β-Si3N4 (P63/m), Ge on Si's site next to a vacancy of Si, charge -1, spin 1/2, about C1 symmetry by HSE06 -> spin population summed over all Ge atoms 0.00 electrons, spin population summed over all N atoms 0.98 electrons, spin population summed over all Si atoms 0.02 electrons
α-quartz SiO2 (P3221, no. 154), complex formed by a germanium-on-silicon substitution and a germanium-on-silicon substitution, spin-1/2 center with charge -1 and roughly C1 symmetry by HSE06 (remark: this charge is never the stable one) -> spin population summed over all Ge atoms 0.43 electrons, spin population summed over all O atoms 0.55 electrons, spin population summed over all Si atoms 0.01 electrons
zinc-blende SiGe, silicon self-interstitial, ordered alloy, +1 charge state, spin-1/2, near-C1 symmetry by DD-PBE0 on HSE06 geometries (remark: this charge is never the stable one; sensitive to the k-mesh) -> spin population summed over all Ge atoms 0.36 electrons, spin population summed over all Si atoms 0.64 electrons
diamond cubic Si (Fd-3m, no. 227), complex formed by a zinc substitutional and a germanium substitutional, +1 charge state, S = 3/2, near-C3v symmetry by HSE06 (remark: the ground state is unsure; probably depends on the cell's size; sensitive to the k-mesh) -> spin population summed over all Ge atoms 0.26 electrons, spin population summed over all Si atoms 2.39 electrons, spin population summed over all Zn atoms 0.35 electrons
rutile GeO2 (P42/mnm), vacancy of Ge next to interstitial H, charge -2, spin 1/2, about Cs symmetry by PBEsol on HSE06 geometries -> spin population summed over all Ge atoms -0.02 electrons, spin population summed over all H atoms 0.00 electrons, spin population summed over all O atoms 1.02 electrons
diamond-cubic Ge (Fd-3m, no. 227), complex formed by interstitial oxygen and a germanium vacancy, expt. lattice, Q = -1, spin state S = 1/2, point symmetry ≈ Cs by DD-PBE0 on HSE06 geometries (remark: probably depends on the cell's size; sensitive to the k-mesh) -> spin population summed over all Ge atoms 0.97 electrons, spin population summed over all O atoms 0.03 electrons
anatase TiO2 (I41/amd, no. 141), germanium-on-titanium substitution, +1 charge state, S = 1/2, symmetry close to Cs by DD-PBE0 on HSE06 geometries -> spin population summed over all Ge atoms -0.01 electrons, spin population summed over all O atoms 1.05 electrons, spin population summed over all Ti atoms -0.04 electrons
HfZrO4 (Pc), Ge on Hf's site, polar orthorhombic phase, Hf and Zr in alternate (001) planes, charge +1, spin 1/2, about C1 symmetry by DD-PBE0 on HSE06 geometries -> spin population summed over all Ge atoms -0.01 electrons, spin population summed over all Hf atoms -0.01 electrons, spin population summed over all O atoms 1.03 electrons, spin population summed over all Zr atoms -0.01 electrons